First-principles data

Formula & Space group & System & Theory & Remark & Substitutional energy [eV] \\
\hline
Ca$_2$RhAgN & P4/mmm, No. 123 & Ca-site Cd, 1 in every 12 substituted & DFT-r2SCAN & - & 2.04 \\
GaS & R$\bar{3}$m, No. 166 & Ga-site Sc, 1 in every 14 substituted & r2SCAN+D3(BJ)-ATM & - & -1.34 \\
Cd$_4$HgO$_5$ & C2/m, No. 12 & O-site N (next to 6 Cd), 1 in every 15 substituted & DFT-PBEsol & - & 4.33 \\
CuAu-ordered CuInS$_2$ & - & S-site P, 1 in every 16 substituted & DFT-HSE06 & doubtful: it includes the strain energy of another functional's geometry & 1.93 \\
Lu3Au3Sb4 & I-43d & Hf substituting for Lu, 1 in 12 & DFT-HSE06 & doubtful: it includes the strain energy of another functional's geometry & 2.32 \\
zircon-type ZrSiO$_4$ & - & Si-site Li, 1 in every 6 substituted & PET-OMat-S (machine-learned potential) & - & 9.97 \\
WC-type MoC & - & Mo-site Rh, 1 in every 18 substituted & BEEF-vdW & doubtful: it includes the strain energy of another functional's geometry & 1.87 \\
CeNiAs & P$\bar{6}$m2, No. 187 & As-site Sb, 1 in every 8 substituted & PET-OMat-S (machine-learned potential) & - & 0.97 \\
arsenopyrite-type IrN$_2$ & - & Ir-site Te, 1 in every 16 substituted & SevenNet-l3i5 (machine-learned potential) & - & 1.66 \\
full-Heusler MgPd$_2$Sb & - & Sb-site Sn, 1 in every 8 substituted & DFT-PBEsol & - & -0.37 \\
Sr3CaIrO6 & R-3c & S substituting for O, 1 in 24 & MACE-MPA-0 (machine-learned potential) & - & 2.62 \\
4H-NbSe$_2$ & P$\bar{6}$m2, No. 187 & Se-site Te (site 3 of 4), 1 in every 24 substituted & rev-vdW-DF2 & - & 0.73 \\
TiTaRu2 & Cmmm & Mn substituting for Ru (site 1 of 2), 1 in 12 & DFT-r2SCAN & - & 0.51 \\
TiSi$_2$ & P3$_2$12, No. 153 & Ti-site Ge, 1 in every 9 substituted & r2SCAN+SOC & doubtful: it includes the strain energy of another functional's geometry & 4.38 \\
Ba$_2$Al & I4/mmm, No. 139 & Al-site Zn, 1 in every 9 substituted & PET-MAD-S 1.6 (machine-learned potential) & - & -0.09 \\
TaV3Mo4 & Pmmm & Ti substituting for V (site 1 of 2), 1 in 12 & DFT-HSE06 & doubtful: it includes the strain energy of another functional's geometry & 0.52 \\